compound; space group; system; functional; remark; result
IrSiTe; #14; -; PET-MAD-S 1.6 (machine-learned potential); -; "softest optical mode frequency at q = 0 (negative if unstable) 91.07 cm^-1; average lattice thermal conductivity at 300 K 28.78 W/m-K; Tr(κL)/3 at 300 K with zero isotopic mass variance 29.97 W/m-K"
VSeTe; #12; -; PET-OMat-S (machine-learned potential); doubtful: it relaxed to a cell whose proportions differ from the given one's by over 8%; softest optical mode frequency at q = 0 (negative if unstable) 73.58 cm^-1
TlNaSe2; #166; -; BEEF-vdW; -; softest optical mode frequency at q = 0 (negative if unstable) 43.73 cm^-1
Zn4Pt3Rh; #123; applied [100]–[001] shear of +4.5%; DFT (r2SCAN); -; softest optical mode frequency at q = 0 (negative if unstable) 69.72 cm^-1
B4PAsSb2; Amm2; -; PET-MAD-S 1.6+D3(BJ) (machine-learned potential); -; "softest optical mode frequency at q = 0 (negative if unstable) 97.68 cm^-1; average lattice thermal conductivity at 300 K 154.0 W/m-K; Tr(κL)/3 at 300 K with zero isotopic mass variance 182.1 W/m-K"
RbCl2F; #123; -; PET-MAD-S 1.6 (machine-learned potential); -; softest optical mode frequency at q = 0 (negative if unstable) 64.74 cm^-1
SnZnAu2Mg; #156; using the MgAu2ZnAl cell parameters; DFT (PBEsol); -; softest optical mode frequency at q = 0 (negative if unstable) 48.34 cm^-1
Zn2PBr; #122; -1% axial strain in the [001] direction; DFT (PBEsol); -; "softest optical mode frequency at q = 0 (negative if unstable) 46.68 cm^-1; average high-frequency dielectric constant 6.719; n_avg (long-wavelength limit, mean over directions) 2.592; optical birefringence (extraordinary minus ordinary) 0.033"